Calculated properties

Crystal & Space group & System & Theory & Result & experimental value \\
\hline
BaSc₂HfO₆ & Pmc2₁, no. 26 & - & GGA-PBEsol & lattice constant a 8.205 Å; b-axis lattice constant 5.391 Å; c 5.644 Å; crystal density 6.675 g/cm3; average nearest-neighbour interatomic distance 2.126 Å; mean separation ⟨d⟩ between hafnium and its 8 closest neighbors 2.246 Å & - \\
Li₃Ag & Fm3̄m, no. 225 & Va_Ag⁰, 32-atom cell & DFT-LDA & electronic density of states near the Fermi level (within about 0.4 eV) 0.365 states/eV per atom & - \\
IrNiSi2 & Pmc21 & (010) surface, 17.9 Å film & r²SCAN & WF 4.72 eV & - \\
hexagonal trisodium antimonide(0001) surface & P6₃/mmc, no. 194 & 9.5 Å film & r²SCAN & ionization potential 2.91 eV & Na3Sb (P63/mmc): ionisation energy = 3.1 eV (film, effective photoemission threshold of photocathode) \\